Calculated properties

With MACE-MPA-0 (machine-learned potential), we obtain for rhombohedral AlGa$_2$Rh$_4$Y (10$\bar{1}$0) (R$\bar{3}$m, No. 166) (6.2 Å thick layer) a surface formation energy of 1.6 J/m2.
Calculations on a Sn atom occupying a Ta lattice site ($\mathrm{Sn_{Ta}}$) (site 1 of 2) in 4Hc-TaSe$_2$ (1 out of 12) with rev-vdW-DF2 yield a density of states N(E) averaged over approximately E$_F$ ± 0.4 eV of 0.656 states/eV per atom.
Calculations on monoclinic GaAgAu$_4$ (P2/m, No. 10) with LDA yield a density of states N(E) averaged over approximately E$_F$ ± 0.4 eV of 0.298 states/eV per atom.
With SevenNet-0 (machine-learned potential), we obtain for hexagonal SnPdZr (P6$_3$/mmc, No. 194) an elastic stiffness coefficient c$_{44}$ of 29.98 GPa, a ν (Hill average) of 0.367, a polycrystalline longitudinal elastic wave velocity v$_l$ of 4.410 km/s, a speed of sound (shear waves, polycrystal) of 2.021 km/s and an elastic Debye temperature θ$_D$ of 252.7 K.
Calculations on a Cd atom occupying an In lattice site ($\mathrm{Cd_{In}}$) (site 1 of 3) in trigonal Ga$_3$In$_3$As$_2$Sb$_4$ (P3m1, No. 156) (1 out of 9) with LDA yield a calculated HOMO-LUMO energy gap ΔE$_{HL}$ of 0.000 eV.
Calculations on rhombohedral PbSrSe$_2$ (R$\bar{3}$m, No. 166) with PBEsol yield an elastic stiffness coefficient c$_{13}$ of 38.21 GPa, an elastic stiffness coefficient c$_{33}$ of 74.98 GPa, an elastic stiffness coefficient c$_{44}$ of 41.58 GPa, a ν (Hill average) of 0.264, a polycrystalline longitudinal elastic wave velocity v$_l$ of 3.669 km/s and a speed of sound (shear waves, polycrystal) of 2.079 km/s.
Calculations on neutral interstitial Te ($\mathrm{Te_{i}}$) in orthorhombic Sn$_2$BaTe$_3$ (Pmc2$_1$, No. 26) (24 atoms per supercell, pure elements as reference) with r2SCAN yield an E$_{form}$ of 1.1 eV.
With LDA, we obtain for tetragonal Sr$_2$Ba$_2$Se$_3$Te (I4/mmm, No. 139) (remark: doubtful: it includes the strain energy of another functional's geometry) a formation energy referenced to the I4/mmm phases of Ba$_4$Se$_3$Te and Sr$_4$Se$_3$Te of 39.97 meV per atom.